| Crystal | System | Method | Remark | Ti 2p3/2 relative binding energy (substrate line set to zero) [eV] |
|---|---|---|---|---|
| clean C54 TiSi₂(001) surface | surface Ti atom (bonded to H and 8 Si, and to C of the adsorbate; level with the adsorbate-free surface's top heavy atom) beside intact adsorbed Ta(NtBu)(NEt2)3, θ = 0.64 nm⁻² | PBEsol ΔSCF on r²SCAN+rVV10 geometries | its lab check passed, but had no case like this; the thin slab distorts; the surface is metastable, as it has a lower form; partly dissociated, with a bond stretched by over 18%; at best metastable, as a reacted form is lower; a bond of the surface opens | 0.36 |
| bare TiN(100) | surface Ti atom (bonded to 5 N, and to C of the adsorbate; 0.1 Å below the adsorbate-free surface's top heavy atom; one of 2 alike) beside intact adsorbed CF, coverage 0.86 per nm² | PBEsol ΔSCF on r²SCAN+rVV10 geometries | its lab check passed, but had no case like this; at best metastable, as a reacted form is lower | 0.05 |